| formula | space group | functional | remark | direct-transition absorption onset at α = 1 × 10⁴ cm⁻¹ [eV] | calculated absorption onset energy minus bandgap [eV] | direct-transition absorption onset at α = 10 × 10⁴ cm⁻¹ [eV] | α_dir(589 nm) [per μm] | ideal PCE at 0.5 μm absorber thickness (direct transitions only) [%] |
|---|---|---|---|---|---|---|---|---|
| tetragonal Na3OsH7 | #136 | r2SCAN shifted to the HSE06 gap | - | 4.12 | 0.20 | 5.06 | 0.00 | 0.0 |
| trigonal LiBaCuF6 | #149 | r2SCAN shifted to the HSE06 gap | - | 4.21 | 0.06 | 4.75 | 0.00 | 0.0 |
| C26H39Cl2N2O4Y | C2 | r2SCAN+rVV10 shifted to the HSE06 gap | - | 4.45 | 0.41 | 4.51 | 0.00 | 0.0 |
| Na4OBr2 | I4/mmm | r2SCAN shifted to the HSE06 gap | - | 3.51 | 0.05 | 5.67 | 0.00 | 1.2 |
| rhombohedral Na2TlSbF6 | #146 | r2SCAN shifted to the HSE06 gap | - | 5.48 | 0.12 | 5.85 | 0.00 | 0.0 |
| CsGaHP3O10 | C2 | r2SCAN shifted to the HSE06 gap | - | 7.82 | 0.95 | 8.79 | 0.00 | 0.0 |
| monoclinic KNa2Ag2Br5 | #12 | r2SCAN+rVV10 shifted to the HSE06 gap | - | 4.29 | 0.69 | 5.10 | 0.00 | 0.0 |
| monoclinic C4H5ErN2O7S | #14 | r2SCAN+rVV10 shifted to the HSE06 gap | 4f levels left out | 4.90 | 0.10 | 4.95 | 0.00 | 0.0 |
| triclinic C13H12N4O2S2 | #2 | r2SCAN+rVV10 shifted to the HSE06 gap | - | 3.92 | 0.01 | 4.36 | 0.00 | 0.1 |
| trigonal RbNiAsCl6 | #149 | r2SCAN+U+rVV10 shifted to the HSE06 gap | - | 4.69 | 0.91 | 4.74 | 0.00 | 0.1 |
| monoclinic KMgCoCl5 | #15 | r2SCAN+U+rVV10 shifted to the HSE06 gap | - | 4.81 | 0.00 | 4.87 | 0.00 | 0.0 |
| monoclinic Rb2YAcSe4 | #10 | r2SCAN+rVV10 shifted to the HSE06 gap | - | 3.25 | 0.30 | 3.56 | 0.00 | 2.4 |